First-principles data

At the r²SCAN+rVV10 level, the reaction Sb(CH3)3(g) → Sb(CH3)2* + CH3* (dissociative adsorption) at the two atoms of one dimer (bare Si and bare Si) on otherwise H-covered Si(001)-2×1 (2.36 nm² cell) shows a change in outward dipole moment per cell from the initial surface to the transition state of 0.79 e Å, a Hirshfeld charge on the reacting Sb atom in the transition state of 0.48 e, a Hirshfeld charge on the reacting C atom in the transition state of -0.17 e and an outward dipole moment change of the cell, from the pre-step surface to the adsorbed products of 0.34 e Å. According to r²SCAN+rVV10, a neutral Ga atom on Si's site in H-terminated Si(001)-(2×1) (2.36 nm² surface cell) (remark: a state is metallic, and so sensitive to the k-mesh) has a change in the cell's outward dipole (with Ga in the second atomic layer, from the slab with Ga in the ninth atomic layer) of -0.41 e Å and a change in the cell's outward dipole (with Ga in the fourth atomic layer (between the dimer rows), from the slab with Ga in the ninth atomic layer) of -0.31 e Å. According to r²SCAN+rVV10, the reaction O-H* + WF6 → O-WF5* + HF (first ligand exchange) on α-quartz SiO2(0001) with 9.7 geminal silanols per nm² (1.44 nm² cell) has an outward dipole moment change Δμ per cell after the reaction step, relative to the surface before it, excluding any gas-phase product of -0.20 e Å. At the r²SCAN+rVV10 level, the etch step (*Ge)2Ge(OH)2 + HF(g) → (*Ge)GeF(OH)2 + *GeH (HF breaking the Ge-Ge back bond; once the site has reacted with 1 H2O) on Ge(111), with one H on each top Ge atom (1.25 nm² cell) shows a change in outward dipole moment per cell from the initial surface to the transition state of -0.05 e Å, a Hirshfeld charge on the reacting F atom at the transition state of -0.14 e, a Hirshfeld charge on the reacting H atom at the transition state of 0.04 e and a change in surface-normal dipole per cell with products adsorbed vs. the pre-reaction surface (outward positive) of 0.05 e Å. At the r²SCAN+rVV10 level, the reaction GeH4(g) → GeH3* + H* (dissociative adsorption; GeH3 goes to the In atom and H to the P atom) at the two atoms of one dimer (bare In and bare P) on clean InP(001)-2×4 reconstruction with mixed dimers (2.77 nm² surface cell) shows a change in outward dipole moment per cell from the initial surface to the transition state of -0.19 e Å and an outward dipole moment change of the cell, from the pre-step surface to the adsorbed products of -0.22 e Å. At the r²SCAN+rVV10 level, the reaction O-H* + TiI4 → O-TiI3* + HI (first ligand exchange) on hydroxylated α-Al2O3(0001) surface bearing 15.3 bridging OH per nm² (1.37 nm² surface cell) shows an outward dipole moment change Δμ per cell after the reaction step, relative to the surface before it, excluding any gas-phase product of -1.32 e Å. According to r²SCAN+rVV10, the etch step CHF3(g) → CHF2 (on 1 La and 1 O) + F (on 3 La), with the surface's La-O formed (CHF3 breaking its C-F bond) on adsorbate-free hexagonal La2O3(0001) (1.20 nm² supercell) has a change in surface-normal dipole per cell with products adsorbed vs. the pre-reaction surface (outward positive) of -0.17 e Å. According to r²SCAN+rVV10, the etch step (*N)SiF3 + CF4(g) → *N(CF3) + SiF4(g) (CF4 breaking the last Si-N back bond; once the site has reacted with 2 HF) on F/NH-terminated a-Si3N4 (4.3 F/nm², 4.3 NH/nm²) (Si center with bond distances of 1.57, 1.58 and 1.58 Å to F and 1.67 Å to N before reaction, 1.67 Å bond cleaved, 1.16 nm² simulation cell) (remark: a structure isn't fully relaxed; one patch of a glass that a learned potential made; one site of one small amorphous model; the surface is metastable, as it has a lower form) has a change in outward dipole moment per cell from the initial surface to the transition state of -0.06 e Å, a Hirshfeld charge on the reacting N atom at the transition state of -0.32 e, a Hirshfeld charge on the reacting Si atom at the transition state of 0.50 e, a Hirshfeld charge on the reacting C atom at the transition state of 0.40 e and a Hirshfeld charge on the reacting F atom at the transition state of -0.25 e.